ScInS₂(112̄0) surface in #166, 3.7 Å slab by HSE06 hybrid DFT => EA 3.08 eV
NaLiZnTe2 in P3m1, (11-20) surface, 11.0 Å film by r2SCAN+SOC => EA 3.01 eV
HgZn₂SSe₂(010) surface in #8, 6.0 Å slab by WC => EA 3.79 eV
YHOSe(010) surface in #11, 11.8 Å slab by HISS => EA 1.92 eV